We ran DFT (r2SCAN) on GeV<sub>3</sub>C<sub>3</sub>Sn (space group #156) and found that its density of states within about 0.2 eV of the Fermi level is 0.593 states/eV per atom. When TiGeSi (space group #15) is calculated with vdW-DF-C09, the density of states within about 0.2 eV of the Fermi level is 0.371 states/eV per atom. We ran WC on HfTaC<sub>2</sub> (space group #166) and found that its density of states within about 0.2 eV of the Fermi level is 0.278 states/eV per atom and its mean Fermi velocity is 7.407 10⁵ m/s. We ran AM05 on Na<sub>2</sub>MoCl<sub>3</sub>Br<sub>3</sub> (space group #160) and found that its density of states within about 0.2 eV of the Fermi level is 0.602 states/eV per atom, its spin polarisation near the Fermi level is 100 % and its largest spin moment on one atom is 1.710 μB. We ran GFN1-xTB (tight binding) on TiO (space group #221) and found that its density of states within about 0.2 eV of the Fermi level is 1.986 states/eV per atom and its energy relative to the C2/m structure is 33.37 meV/atom. When Fe<sub>3</sub>Si (space group #223) is calculated with DFT-PBEsol (remark: doubtful), the density of states within about 0.2 eV of the Fermi level is 0.811 states/eV per atom. We ran r2SCAN+rVV10 on PbGe<sub>5</sub>C<sub>2</sub> (space group #156) and found that its density of states within about 0.2 eV of the Fermi level is 0.331 states/eV per atom. We ran DFT-PBEsol on V<sub>2</sub>SeS (space group #12) (-1.5% uniaxial strain parallel to [010]) and found that its density of states within about 0.2 eV of the Fermi level is 0.992 states/eV per atom, its energy relative to the unstrained cell is 1.808 meV/atom and its uniaxial stress, positive in tension is -2.587 GPa.